First-principles data

We ran r2SCAN on the V_Si–Ar complex in cubic Mo3Si in Pm-3n, #223 (argon with 12 Mo in its first coordination shell) and found that its shortest argon-molybdenum distance is 2.73 Å and its off-center displacement of Ar from the vacancy at the nearest ideal Si site is 0.10 Å.